a single W adatom on two layers of pseudomorphic Ru on Cu(111) | RPBE (remark: not checked against measurements; the adatom is partly embedded, or the surface buckles under it; probably depends on the cell's size; the added element's arrangement is assumed) | hopping diffusion barrier in the easiest direction: 1.101 eV
a single Mo adatom on Pt(111) with a quarter monolayer of N | DFT-PBEsol (remark: not checked against measurements; the adatom is metastable, as it's lower once it enters or rearranges the surface; it may sink or react before it hops; the added element's arrangement is assumed) | hopping diffusion barrier in the easiest direction: 0.858 eV
a single Ni adatom on Ir(111) under 3% of biaxial tension | DFT-PBEsol (remark: not checked against measurements) | hopping diffusion barrier in the easiest direction: 0.371 eV
a single Hf adatom on W(211) | DFT-PBEsol (remark: the same calculation in r2SCAN+rVV10 missed its lab check on barriers) | hopping diffusion barrier in the easiest direction: 0.579 eV | hopping diffusion barrier in the second easiest direction: 2.876 eV | barrier for exchange with a surface atom: 2.204 eV